DFT results

bare Rh(111), surface Rh atom (bonded to H and 9 Rh, and to Si of the adsorbate; 0.1 Å above the adsorbate-free surface's top heavy atom; one of 3 alike) beside reacted SiH3(NMe2) (split into C2H6NSi (on Rh) and 3 × H (on Rh)), coverage 1.01 per nm² / r2SCAN+rVV10 (remark: other products may be lower) / bond length d(Rh-H): 1.79 Å / minimum Rh–Rh bond length: 2.67 Å / longest Rh–Rh bond length: 2.77 Å / length of the Rh-Si bond to the adsorbed species: 2.27 Å